{"compound": "Cu2ZnIn2SeS4", "space_group": "Cm", "method": "r2SCAN", "mean nearest-neighbour (NN) distance of selenium for a coordination number of 4 [Å]": 2.450, "mean nearest-neighbour (NN) distance of sulfur for a coordination number of 4 [Å]": 2.403}
{"compound": "ordered HgSe0.75S0.25", "space_group": "Cm", "method": "PBEsol", "mean nearest-neighbour (NN) distance of selenium for a coordination number of 4 [Å]": 2.650, "mean nearest-neighbour (NN) distance of sulfur for a coordination number of 4 [Å]": 2.567}